| Formula | Symmetry | Case | Theory | Remark | Result |
|---|---|---|---|---|---|
| monoclinic HfO2 | - | Sr(Hf)-C(O), charge +2, on the O site with 3 Hf at 2.04 to 2.14 Å | r2SCAN meta-GGA | such values missed their lab check | initial-state O 1s binding-energy shift from the perfect crystal (one atom 1.6 Å from the defect's centre) 2.77 eV; initial-state O 1s binding-energy shift from the perfect crystal (one atom 1.9 Å from the defect's centre) -0.05 eV; initial-state O 1s binding-energy shift from the perfect crystal (one atom 2.8 Å from the defect's centre) -0.30 eV; initial-state O 1s binding-energy shift from the perfect crystal (one atom 2.9 Å from the defect's centre) 0.00 eV; initial-state O 1s binding-energy shift from the perfect crystal (one atom 3.2 Å from the defect's centre) -0.11 eV; initial-state O 1s binding-energy shift from the perfect crystal (one atom 3.3 Å from the defect's centre, the lower in value of 2 sorts there) -0.11 eV |
| ordered Hf0.5Zr0.5O2 | Pc, monoclinic | Mg(Hf)-C(O), polar orthorhombic phase, Hf and Zr in alternate (001) planes, charge -2, on the O site with 2 Hf at 2.04 to 2.14 Å and 1 Zr at 2.17 Å | r2SCAN meta-GGA | such values missed their lab check | initial-state O 1s binding-energy shift from the perfect crystal (one atom 1.4 Å from the defect's centre) 0.70 eV; initial-state O 1s binding-energy shift from the perfect crystal (one atom 2.3 Å from the defect's centre) -0.79 eV; initial-state O 1s binding-energy shift from the perfect crystal (one atom 2.4 Å from the defect's centre) -0.69 eV; initial-state O 1s binding-energy shift from the perfect crystal (one atom 2.7 Å from the defect's centre) -0.60 eV; initial-state O 1s binding-energy shift from the perfect crystal (one atom 2.9 Å from the defect's centre) -0.59 eV; initial-state O 1s binding-energy shift from the perfect crystal (one atom 3.0 Å from the defect's centre) -0.69 eV |